Calculated properties

RhSbSe (space group P213, #198)
functional: r²SCAN + SOC
remark: The undoped crystal's own electrons and holes change the coefficient by 10 μV/K or more up to 10¹⁹ per cm³ at 900 K, and the second set's often at heavier doping and lower temperature too. Those values hang on the gap, and on giving electrons and holes the same relaxation time. r2SCAN usually makes a gap too narrow. HSE06 gives these bands a gap of 1.13 eV
intrinsic electron or hole concentration at 600 K: 9.3e+16 per cm³
intrinsic electron or hole concentration at 900 K: 2.7e+18 per cm³

BiSiTe3 (space group R-3)
functional: HSE06 + SOC
intrinsic electron or hole concentration at room temperature: 1.2e+15 per cm³
intrinsic electron or hole concentration at 600 K: 2.4e+17 per cm³
intrinsic electron or hole concentration at 900 K: 2.2e+18 per cm³

HfCuYS4 (space group Imma, #74)
functional: HSE06 + SOC
intrinsic electron or hole concentration at 600 K: 1.9e+15 per cm³
intrinsic electron or hole concentration at 900 K: 1e+17 per cm³

InMgDy (space group P-62m, #189)
functional: r²SCAN + SOC
remark: The undoped crystal's own electrons and holes change the coefficient by 10 μV/K or more up to 10²⁰ per cm³ at 300 K, up to 10²¹ at 600 K and up to 10²¹ at 900 K, and the second set's often at heavier doping and lower temperature too. Those values, of which some even have their sign reversed, hang on the overlap, and on giving electrons and holes the same relaxation time. r2SCAN can close a real gap. In the DFT code and without spin-orbit coupling, HSE06 gives these bands no gap
intrinsic electron or hole concentration at room temperature: 3.3e+20 per cm³
intrinsic electron or hole concentration at 600 K: 3.7e+20 per cm³
intrinsic electron or hole concentration at 900 K: 4.6e+20 per cm³